First-principles data

## In2AlP2As in P3m1
DFT-r2SCAN results
a-axis lattice constant: 4.122 Å
c: 10.08 Å
theoretical density: 4.403 g cm⁻³
mean nearest-neighbour (NN) spacing: 2.472 Å
d_min(Al–first shell): 2.357 Å
longest Al–X distance (X = first-shell neighbor): 2.499 Å

## SnCa3Sr3S8 in R-3m, rhombohedral, +1.5% [11-20] uniaxial strain
DFT-r2SCAN results
a-axis lattice constant: 8.182 Å
c: 20.41 Å
theoretical density: 3.164 g cm⁻³
mean nearest-neighbour (NN) spacing: 2.768 Å
d_min(S–first shell): 2.613 Å
longest S–X distance (X = first-shell neighbor): 2.997 Å